{"compound": "Si0.5Ge0.5(100)-(2×1), with one H on each dimer atom", "system": "etch step (*Ge)(*Si)(*SiH)GeH + H2O2(g) → (*Si)(*SiH)GeH(OH) + *Ge(OH) (H2O2 breaking the Ge-Ge back bond), at the Ge that starts bonded to H at 1.54, Si at 2.40, Si at 2.46 and Ge at 2.44 Å, whose 2.44 Å bond breaks, 1.22 nm² cell", "method": "rev-vdW-DF2//r2SCAN+rVV10", "remark": "not checked against measurements; one random arrangement of the alloy", "adsorption energy ΔE_ads of the unreacted species (more negative = more strongly bound) [eV]": -0.30, "relative energy of the product (separated reactants = 0) [eV]": -2.68}
{"compound": "interstitial H in amorphous Ga2O3", "system": "Fermi level at the conduction band minimum, against ½H2", "method": "r2SCAN", "remark": "a learned potential made the glass; the activation energy is too high, to judge by measurements", "standard deviation among samples of the sum E_f(most stable site) + long-range Em, charge +1 [eV]": 0.12}
{"compound": "clean (100)-oriented TiN surface", "system": "C atom (in C10H24N3W; bonded to N and 3 C; one of 2 alike) of the adsorbed product of the step W(NtBu)2(NMe2)2 → W(NtBu)2(NMe2)* + NMe2*, adsorbed at a surface density of 0.86 × 10¹⁴ per cm²", "method": "r2SCAN on r2SCAN+rVV10 geometries", "remark": "the product may have lower forms", "ground-state Bader charge of C [e]": 0.48, "max–min spread in initial-state C 1s chemical shifts among like atoms [eV]": 0.07}
{"compound": "bare Ta(110) slab", "system": "Si atom (in SiH; bonded to H, and to 4 Ta of the surface) of the adsorbed product of the step SiH3* → SiH2* + H* (earlier: SiH4 dissociates at its bond to H), adsorbed at a surface density of 0.81 × 10¹⁴ per cm²", "method": "r2SCAN on r2SCAN+rVV10 geometries", "remark": "the product may have lower forms", "ground-state Bader charge of Si [e]": 0.34, "net Bader charge of the core-ionized silicon atom, core-hole charge included [e]": -0.37, "extra electrons in the adsorbate's Bader volumes with the core hole relative to the ground state (overestimate of charge transfer)": 1.37}